[Boltzmann equation in PET-OMat, on a structure that the potential relaxed and DFT didn't] Ba4Mn3O10 in Cmce, orthorhombic, temperature: 300: share of the lattice thermal conductivity that is tunnelling between modes at 300 K by the Boltzmann equation in a learned potential = 17.27 %, share of the heat-carrying phonons' scattering that is by four-phonon collisions at 300 K by the Boltzmann equation in a learned potential = 8.0 %, free path beyond which half of the heat is carried at 300 K by the Boltzmann equation in a learned potential = 17.0 nm, lattice thermal conductivity along a at 300 K by the Boltzmann equation in a learned potential = 2.31 W/(m K), lattice thermal conductivity along b at 300 K by the Boltzmann equation in a learned potential = 1.68 W/(m K), lattice thermal conductivity along c at 300 K by the Boltzmann equation in a learned potential = 2.12 W/(m K)
[DD-r2SCANH with spin-orbit coupling] MgIn4P4Te in R3m: excess of the least direct gap over the band gap by DD-r2SCANH = 0.00 eV